| Formula | Method | Lowest Γ-point phonon frequency excluding acoustic modes (imaginary reported as negative) [cm-1] |
|---|---|---|
| purple plague (Al2Au) | PET-OMAD-S (machine-learned potential) | 221.5 |